transition-state theory on HSE06-D3(BJ)//r2SCAN+rVV10 gives the reaction O-H* + Ru(PhEt)(Et-chd) → O-Ru(PhEt)(Et-chd·H)* (Ru(PhEt)(Et-chd) = (1-ethyl-1,4-cyclohexadiene)(ethylbenzene)ruthenium) at a full inhibitor layer of bis(dimethylamino)dimethylsilane (bound by SiMe2(NMe2)2 + H* → SiC4H12N* + C2H7N; 2.1 per nm²) on amorphous SiO₂ with 4.1 OH per 100 Å² of surface (cell footprint 1.45 nm², gas pressure set to 10 Pa) (remark: not checked against measurements; a structure isn't fully relaxed; from a constrained structure, not a true saddle; includes a rearrangement of the surface; one patch of a glass that a learned potential made; the slab has a lower form; with estimated vibrations) a decadic logarithm of the rate coefficient in s⁻¹ for reaction out of the adsorbed state at 250 °C of -27.7. transition-state theory on optB88-vdW//r2SCAN+rVV10 gives the reaction HfCp(NMe2)3 → Hf(C5H5)(NMe2)2* + NMe2* (HfCp(NMe2)3 = (cyclopentadienyl)tris(dimethylamido)hafnium) at a full inhibitor layer of pivalic acid (bound by tBuCOOH → C5H9O2* + ½ H2; 3.8 per nm²) on clean Ru(0001) (cell footprint 1.57 nm², gas pressure set to 10 Pa) (remark: not checked against measurements; from a constrained structure, not a true saddle; the inhibitors move aside, over an unknown barrier; with estimated vibrations) a decadic logarithm of the rate coefficient in s⁻¹ for reaction out of the adsorbed state at 250 °C of -38.7. transition-state theory on optB88-vdW//r2SCAN+rVV10 predicts that the reaction [C5H4N]* + Ru(dmbd)(CO)3 → [C5H4N]Ru(dmbd)(CO)2* + CO (Ru(dmbd)(CO)3 = tricarbonyl(2,3-dimethylbutadiene)ruthenium) at a full inhibitor layer of pyridine (bound by pyridine → C5H4N* + ½ H2; 4.5 per nm²) on TiN (100), bare (cell footprint 1.78 nm², gas pressure set to 10 Pa) (remark: not checked against measurements; a structure isn't fully relaxed; from a constrained structure, not a true saddle; its electronic state is in doubt; with estimated vibrations) has a decadic logarithm of the rate coefficient in s⁻¹ for reaction out of the adsorbed state at 250 °C of -48.5. transition-state theory on HSE06-D3(BJ)//r2SCAN+rVV10 predicts that the reaction Mo(CO)6 → Mo(CO)5* + CO at a full inhibitor layer of benzotriazole (bound by benzotriazole + NH2* → C6H4N3* + NH3; 3.4 per nm²), less one molecule per cell, on amorphous Si3N4 with 4.3 NH2 and 4.3 NH per nm² (1.16 nm² cell, gas at 10 Pa) (remark: not checked against measurements; its edge-sharing tetrahedra may be unusually reactive; one patch of a glass that a learned potential made; the slab has a lower form; with estimated vibrations) has a decadic logarithm of the rate coefficient in s⁻¹ for reaction out of the adsorbed state at 250 °C of -4.1. transition-state theory on rev-vdW-DF2//r2SCAN+rVV10 predicts that the reaction SiPh(OMe)3 → SiPh(OMe)2* + OMe* (SiPh(OMe)3 = trimethoxy(phenyl)silane) on amorphous Al2O3 with 7.2 OH per nm² (2.22 nm² cell, gas at 10 Pa) (remark: this method missed its lab check on sticking probabilities; one patch of a glass that a learned potential made; the slab has a lower form; with estimated vibrations) has a decadic logarithm of the rate coefficient in s⁻¹ for reaction out of the adsorbed state at 250 °C of 2.2. transition-state theory on ωB97M-V//r2SCAN+rVV10 predicts that the reaction O-[C4H12NSi]* + HfCp2Me2 → O-Hf(C5H5)2Me* + [C4H12NSi]Me (HfCp2Me2 = bis(cyclopentadienyl)dimethylhafnium) at a full inhibitor layer of bis(dimethylamino)dimethylsilane (bound by SiMe2(NMe2)2 + H* → SiC4H12N* + C2H7N; 1.7 per nm²) on amorphous HfO₂ with 6.7 OH per 100 Å² of surface (cell footprint 1.19 nm², gas pressure set to 10 Pa) (remark: not checked against measurements; a higher saddle may lie on the way; from a constrained structure, not a true saddle; one patch of a glass that a learned potential made; with estimated vibrations) has a decadic logarithm of the rate coefficient in s⁻¹ for reaction out of the adsorbed state at 250 °C of -20.5. transition-state theory on rev-vdW-DF2//r2SCAN+rVV10 predicts that the reaction MoCl5 → MoCl4* + Cl* at a full inhibitor layer of acetylacetone (enol) (bound by Hacac → C5H7O2* + ½ H2; 2.7 per nm²) on clean W(110) (cell footprint 1.48 nm², gas pressure set to 10 Pa) (remark: not checked against measurements; an unconfirmed saddle; other bonds change too; the inhibitors move aside, over an unknown barrier; with estimated vibrations) has a decadic logarithm of the rate coefficient in s⁻¹ for reaction out of the adsorbed state at 400 °C of 7.2. transition-state theory on optB88-vdW//r2SCAN+rVV10 gives the reaction Si-H* + Si3H8 → Si-SiH2(SiH3)* + SiH4 on 2×1-reconstructed Si(100) with both atoms of each dimer terminated by one H apiece (cell footprint 1.18 nm², gas pressure set to 10 Pa) (remark: r2SCAN+rVV10 missed its lab check on sticking probabilities; with estimated vibrations) a decadic logarithm of the rate coefficient in s⁻¹ for reaction out of the adsorbed state at 250 °C of -9.8.